Computed values

Formula; Case; Method; Rhenium–chlorine distance [Å]
gaseous ReCl⁺; sextet, cation of: rhenium monochloride; ωB97X-D3(BJ); 2.167